Calculated properties

compound, symmetry, functional, result
eta-AuSn4 (130) surface, Ccce, r²SCAN, surface energy 0.5 J/m2
Y3CuGeSe7, P63, DD-r2SCANH with spin-orbit coupling, excess of the least direct gap over the band gap by DD-r2SCANH 0.01 eV